A pair made of Al-site Sc and interstitial N (Sc_Al–N_i) in wurtzite aluminium nitride (charge 0, Cs symmetry, atom: the defect's N, with 1 N, 2 Al and 1 Sc as neighbours) was studied in r²SCAN, where its Einstein frequency along the stiffest axis (all other atoms fixed) equals 1001 cm⁻¹, its Einstein wavenumber along the intermediate principal axis (all other atoms fixed) equals 545 cm⁻¹ and its lowest vibrational wavenumber from the single-atom partial Hessian (all other atoms frozen) equals 440 cm⁻¹.